DFT results

Within r2SCAN meta-GGA, a Zn atom (bonded to 4 O; to 5 O without the defect; 2.20 Å from the defect) at an O vacancy (charge 0; the missing O was bonded to 1 Ga and 2 Zn; nearest metals Ga at 1.4 Å, Zn at 1.6 Å, Zn at 2.2 Å, Ga at 3.1 Å and Ga at 3.5 Å) in amorphous oxide of Ga and Zn in the atomic ratio 1:1 (remark: not checked against measurements; a learned potential made the glass; with the core hole its sign may differ) is found to have a ΔEB(Zn 1s, initial state) with respect to the pristine-film Zn average of -0.02 eV and an initial-state ΔBE(Zn 1s) vs. the same atom without the defect of 0.59 eV.
Within transition-state theory on r2SCAN+rVV10, MoF6 adsorbed on a full inhibitor layer of acetic acid (bound by AcOH → C2H3O2* + ½ H2; 5.6 per nm²) on TiN (100), bare (1.78 nm² cell) (remark: not checked against measurements; each molecule is taken to wait as the bound ion; the adsorbed precursor is ionized, so this holds only at about one per cell; with estimated vibrations) is found to have an Arrhenius Ea for molecular desorption at 400 °C of 1.69 eV, a lg(A/s⁻¹) for desorption of the undissociated molecule, T = 400 °C of 15.3, a log10(k_des/s⁻¹) for molecular desorption at 250 °C of -1.0, a log10(k_des/s⁻¹) for molecular desorption at 400 °C of 2.7 and a log10(k_des/s⁻¹) for molecular desorption at 550 °C of 4.9.
vacant O site near the boundary between non-crystalline Al2O3 and non-crystalline InGa3Zn2O8 (4.9 Å into the amorphous InGa3Zn2O8 from interface 1, at a site bonded to 1 Ga + 1 In + 1 Zn) was studied in TASK (remark: one site in one model; the glass itself may hold the carrier; a lower structure may be missing; the same calculation in HSE06 missed its lab check), where its defect level (+2/0) above EV of a-InGa3Zn2O8 equals 2.02 eV.
Within transition-state theory on HSE06-D3(BJ)//r2SCAN+rVV10, the reaction OH* + phenol → OPh* + H2O on amorphous SiO2 surface with an OH density of 4.1 nm⁻² (1.45 nm² cell, gas at 10 Pa) (remark: r2SCAN+rVV10 missed its lab check on sticking probabilities; one patch of a glass that a learned potential made; the slab has a lower form) is found to have a log10 kr (reverse reaction, kr in s⁻¹) at 250 °C of 2.5 and a log10 of the reactive sticking probability at 250 °C of -8.2.
Within transition-state theory on r2SCAN+rVV10, the reaction Si-H + H2O → Si-OH + H2 of one molecule with one Si-H bond in amorphous SiN:H network in which H makes up 20% of the atoms (Si44N62H26 cell) (at one 1.48 Å bond picked for a low product, with the attacked Si bonded to 1 H and 3 N, and the leaving H to 1 Si) (remark: not checked against measurements; the glass is a bond-switching model; no tunnelling or back reaction) is found to have a lg A at 25 °C (prefactor A in s⁻¹, incl. ZPVE contribution) of 13.7, a log₁₀ k (k in s⁻¹, from the reactant complex, 400 °C) of -1.9, a common logarithm of the rate per bond in s⁻¹ at sorption equilibrium with 1 bar of gas at 400 °C of -3.7, a lg A at 400 °C (prefactor A in s⁻¹, incl. ZPVE contribution) of 12.4, a log₁₀ k (k in s⁻¹, from the reactant complex, 900 °C) of 3.8 and a common logarithm of the rate per bond in s⁻¹ at sorption equilibrium with 1 bar of gas at 900 °C of 0.2.
Within DLPNO-CCSD(T)/CBS//B3LYP-D4 plus ωB97M-V/SMD solvation, Si–N bond cleavage in Si(CH3)(OH)2-NHSiH3 (a cluster model of SiCN) by OH⁻ in aqueous solution (3 further explicit waters, etchant at 1 mol/L, associative path) (remark: this method missed its lab check; ωB97M-V's Si-N barriers are far below those from measured etch rates) is found to have a Gibbs free energy of activation ΔG‡ at 25 °C for the greatest climb from the reactants or any previously reached minimum of 70.2 kJ/mol and a log10 of the Eyring rate constant per bond (s⁻¹) at 25 °C and 1 M etchant of 0.5.
Al on Ga's site next to Sn on In's site in InGaZnO4 in P2/m (Ga and Zn ordered in rows, charge +1, on the In site with 6 O at 2.17 to 2.23 Å, atom: Al with 5 O at 1.80 to 2.05 Å, part of the defect) was studied in HSE06 ΔSCF on r2SCAN geometries (remark: such values missed their lab check, which had only other elements), where its Al 2p BE shift referenced to the aluminum-on-gallium defect with charge 0 equals 0.33 eV.
the gas-phase ion-pair formation e⁻ + Co(CO)(NO)(SMe2) → Co(CO)(SMe2)⁺ + NO⁻ + e⁻ was studied in B2GP-PLYP-D3(BJ)//ωB97X-D3(BJ) (remark: not checked against measurements), where its Eth (thermochemical, 0 K) equals 7.34 eV.
a rocksalt SrO/BaO (110) superlattice (2 and 2 cation planes in turn, stress-free, space group Pmmn) was studied in r2SCAN+rVV10 (remark: not checked against measurements), where its O-projected weight of the valence band edge equals 0.85, its Ba-projected weight of the valence band edge equals 0.13, its normalized projection of the CBM onto Ba atoms equals 0.48 and its normalized projection of the CBM onto Sr atoms equals 0.48.
CH2CCHC(ads) → CHCCHC(ads) + H(ads) on the Ir(111) surface was studied in harmonic transition-state theory on optB88-vdW//rev-vdW-DF2 (remark: the same calculation in rev-vdW-DF2 missed its lab check on barriers), where its log10 k_fwd (s⁻¹) at 200 °C equals 2.9, its log10 k_fwd (s⁻¹) at 300 °C equals 4.7, its log10 k_fwd (s⁻¹) at 400 °C equals 6.0 and its log10 kb (s⁻¹ per site, unit coverages) at 300 °C equals 5.7.
Cleavage along a (0001) plane decorated with H interstitials in C1 Si1 in P63mc (4H polytype, 24.4 H per nm² or 2 per primitive cell of the plane, neutral cell, cut between atomic planes 1.89 Å apart, with Si outermost on one side and C on the other, with H on the relaxed surface after cleaving, on the side cut with Si outermost) was studied in r2SCAN meta-GGA, where its net Bader charge of hydrogen equals -0.66 e, its shortest H-Si interatomic distance equals 1.49 Å and its height of hydrogen relative to the outermost substrate atom equals 1.49 Å.
Within HSE06 on r2SCAN geometries, an In atom (neighbours O at 2.07, 2.08, 2.12 and 2.15 Å; nearest metal Zn at 3.04 Å; 2.39 Å from the defect) at an O vacancy (charge +2; the missing O was bonded to 2 In and 1 Zn; nearest metals Zn at 2.0 Å, In at 2.4 Å, In at 2.5 Å, In at 3.4 Å and In at 3.5 Å) in non-crystalline In–Ga–Zn oxide with [In]:[Ga]:[Zn] = 5:1:3 (remark: such values missed their lab check, which had only other elements; a learned potential made the glass) is found to have a ¹¹⁵In C_Q of 343 MHz and an EFG asymmetry parameter η of 0.57.
the aqueous cleavage of the Si-N bond of SiF3-NHSiH3 (a cluster model of silicon nitride) by HF with acetic acid (3 further explicit waters, etchant at 1 mol/L, its parts already together, associative path) was studied in PBE0-D3(BJ)/SMD//B3LYP-D4 (remark: this method missed its lab check), where its Gibbs free energy of the third intermediate (adduct) relative to the separated reactants at 25 °C equals -45.5 kJ/mol, its Gibbs energy ΔG of the fourth TS (silicon–nitrogen bond cleavage and hydrogen transfer) relative to the separate reactants at 25 °C equals -6.0 kJ/mol and its Gibbs free energy of the product complex relative to the separated reactants at 25 °C equals -55.6 kJ/mol.
the gas-phase reaction GaH2(OiPr) → GaH2(OH) + propene was studied in r2SCAN-D4//PBE0-D3(BJ) (remark: not checked against measurements), where its ΔH_298K for the reaction equals 63.4 kJ/mol.
W on Hf's site in HfZrO4 in Pc (an ordered alloy, in its lowest form at each charge) was studied in HSE06 hybrid DFT (remark: the supercell may bias an open shell's anisotropy; not checked against measurements), where its CTL (+1/0) referenced to the valence band edge, cell volume changed hydrostatically by -1.5% equals 3.501 eV, its CTL (+1/0) referenced to the valence band edge, cell volume changed hydrostatically by +1.5% equals 3.427 eV, its defect level E(+1/0) − Ev, (001) biaxial strain of -2% equals 3.533 eV, its thermodynamic transition level ε(+1/0) relative to the valence band maximum, uniaxial stress along [100] giving -1% strain equals 3.437 eV and its thermodynamic transition level ε(+1/0) relative to the valence band maximum, uniaxial stress along [100] giving +1% strain equals 3.479 eV.
the aqueous cleavage of the In-O bond of In(OH)2(H2O)-OZn(OH)(H2O)2 (a cluster model of an oxide of In, Ga, Zn or Sn, such as IGZO or ITO) by H3PO4 (3 further explicit waters, etchant at 1 mol/L, a path on which the metal first binds the new group) was studied in LC-ωPBE-D3(BJ)/SMD//B3LYP-D4 (remark: this method missed its lab check; the metal has fewer neighbors than in many solids, so may react far more easily than its film; the metal may hold too few waters; ωB97M-V's barriers on metals are below measured ones; forms with a further bridge, which can be much lower, were left out), where its Gibbs free energy of activation ΔG‡ at 25 °C for the greatest climb from the reactants or any previously reached minimum equals 26.7 kJ/mol and its log10 of the Eyring rate constant per bond (s⁻¹) at 25 °C and 1 M etchant equals 8.1.
An O atom (bonded to 3 Ga at 1.83 to 1.99 Å) (the highest in coupling of 3 such) in Ga2O3 with an amorphous structure (defect-free, quenched sample 2) was studied in r2SCAN with semicore states (remark: such values missed their lab check; a learned potential made the glass), where its electric quadrupole coupling constant C_Q of the O-17 nucleus equals 6.98 MHz.
the aqueous cleavage of the Zr-N bond of Zr(OH)3-NH2 (a cluster model of the oxidised surface of a nitride of Zr) by H3PO4 (3 further explicit waters, etchant at 1 mol/L, a path on which the metal first binds the new group) was studied in ωB97M-V/C-PCM//B3LYP-D4 (remark: this method missed its lab check; the change with temperature is unreliable; the metal has fewer neighbors than in many solids, so may react far more easily than its film; the metal may hold too few waters; ωB97M-V's barriers on metals are below measured ones), where its log10 of the Eyring rate constant per bond (s⁻¹) at 80 °C and 1 M etchant equals 4.1 and its log10 of the Eyring rate constant per bond (s⁻¹) at 160 °C and 1 M etchant equals 5.6.
Within r2SCAN+rVV10, Ce-doped polar orthorhombic (Pca2_1) HfO2 with Ce on 6.25% of cation sites, the dopants filling adjacent cation planes normal to the polar phase's c axis in turn (stress-free, Hf30Ce2O64 cell) is found to have an average QTAIM atomic charge of Ce of 2.41 e, an average QTAIM atomic charge of Hf of 2.73 e and an average QTAIM atomic charge of O of -1.36 e.
An ordered monolayer of the alcohol C18H38O (R-OH → RO* + H*, R = octadecyl, H* on a surface anion) on pristine m-HfO2(001) was studied in rev-vdW-DF2 (remark: not checked against measurements; a small difference, which magnifies errors), where its energy change per molecule added on taking the packing density from 2.53 to 3.79 per nm² (negative if energy is released) equals -3.5 eV.
Within PBEsol ΔSCF on r2SCAN+rVV10 geometries, an F atom (in F4Mo; bonded to Mo; one of 3 alike) of reacted MoF6 (split into F4Mo (on Co and Si) and 2 × F (on Si)) on clean Si-Co-Si trilayer-terminated CoSi2(111) (coverage 0.91 per nm²) (remark: not checked against measurements; other products may be lower) is found to have a F 1s binding energy plus the adsorbate-free surface's work function minus the 1s binding energy of F bonded to Mo in gaseous MoF6 of -3.47 eV.
An O atom (bonded to 4 In at 2.06 to 2.45 Å) (the higher in coupling of 2 such) in amorphous In2O3 (defect-free, quenched sample 2) was studied in r2SCAN meta-GGA (remark: such values missed their lab check; a learned potential made the glass), where its electric quadrupole coupling constant C_Q of the O-17 nucleus equals 2.95 MHz and its EFG asymmetry parameter η equals 0.64.
Within DD-RSH-CAM, interstitial Fe in 3R-MoS2 in R3m (remark: a lower state may be missing; may be too deep; less sure for a partly filled d or f shell; a less sure level; this method missed its lab check) is found to have a (2+/+) thermodynamic transition level above the valence band edge of 0.86 eV and a (2+/+) thermodynamic transition level below the conduction band edge of 0.52 eV.
Within r2SCAN-D4//ωB97X-D3(BJ), gaseous Co(EtCp)2 (name: bis(ethylcyclopentadienyl)cobalt) (remark: not checked against measurements) is found to have a vertical first electron affinity of 0.16 eV, an EA_ad of 0.49 eV and a first VDE of the corresponding monoanion of 1.06 eV.